formula & space group & system & functional & remark & result \\
\hline
diamond cubic Si & Fd-3m & interstitial Mo, neutral & HSE & from a small supercell, whose images affect the defect strongly & radial distance R of the 4 nearest Si atoms from Mo 2.43 Å; spring constant along the Mo–Si axis for each of the 4 nearest Si atoms 5.6 eV/Å²; distance from Mo to each of its 5th through 10th closest Si neighbors 2.74 Å; Mo–Si stretching force constant for the 5th to 10th nearest Si atoms 3.0 eV/Å² \\
4H-SiC & - & interstitial Mo (Mo$_{i}$), 4H structure, charge-neutral & HSE & from a small supercell, whose images affect the defect strongly & distance from Mo to each of its 4th through 6th closest Si neighbors 2.48 Å; Mo–Si stretching force constant for the 4th to 6th nearest Si atoms 3.7 eV/Å² \\